Computed values

Task: estimate the r2SCAN meta-GGA result for an O atom (bonded to 1 In, 1 Ga and 2 Zn; to 1 In, 1 Ga and 1 Zn without the defect; 3.56 Å from the defect) at interstitial H (charge +1; as a hydroxyl; nearest metals Ga at 2.3 Å, Zn at 2.5 Å, Zn at 2.6 Å, Ga at 2.6 Å and Zn at 2.8 Å) in amorphous InGaZnO4 quenched at 270 K/ps (remark: not checked against measurements; a learned potential made the glass; includes a lasting rearrangement of the glass; without the cell's charged background, about 0.2 eV higher per unit of positive charge; with the core hole its sign may differ).
Answer: initial-state chemical shift of the O 1s binding energy from its mean in the defect-free film 0.05 eV and O 1s binding energy shift in the initial-state approximation, relative to the same atom without the defect 0.67 eV

Q: What does r2SCAN meta-GGA give for an O atom (bonded to 1 In, 2 Ga and 1 Zn; to 2 Ga and 1 Zn without the defect; 3.84 Å from the defect) at an O vacancy (charge +2; the missing O was bonded to 2 In and 1 Zn; nearest metals In at 2.1 Å, In at 2.4 Å, Zn at 2.7 Å, Ga at 3.1 Å and Zn at 3.4 Å) in amorphous In-Ga-Zn-O (In:Ga:Zn = 2:1:2) (remark: not checked against measurements; a learned potential made the glass; without the cell's charged background, about 0.2 eV higher per unit of positive charge; with the core hole its sign may differ)?
A: The initial-state chemical shift of the O 1s binding energy from its mean in the defect-free film is 0.52 eV and the O 1s binding energy shift in the initial-state approximation, relative to the same atom without the defect is 0.34 eV.